## K$_2$Li$_2$PtO$_4$ [C2/m]
DFT-LDA results
remark: doubtful
reciprocal of the direction-averaged inverse hole effective mass: 2.625 m0

## Zn4SiGeO8 [F-43m]
DFT (PBEsol) results
reciprocal of the direction-averaged inverse hole effective mass: 1.177 m0
G$_{VRH}$: 71.59 GPa
Young's modulus (Voigt–Reuss–Hill average): 191.3 GPa
stiffness matrix element C11: 267.9 GPa
stiffness matrix element C12: 157.7 GPa

## BaBeAsH [P3m1]
HLE16 results
reciprocal of the direction-averaged inverse hole effective mass: 1.091 m0

## ordered Cs$_{0.5}$Na$_{0.5}$NbO$_3$ [Pm]
DFT (PBEsol) results
remark: doubtful: it relaxed to a cell whose proportions differ from the given one's by over 8%
reciprocal of the direction-averaged inverse hole effective mass: 1.615 m0
G$_{VRH}$: 27.24 GPa
Young's modulus (Voigt–Reuss–Hill average): 71.12 GPa
Poisson's ratio (Voigt–Reuss–Hill average): 0.305
polycrystalline longitudinal sound velocity: 4.509 km/s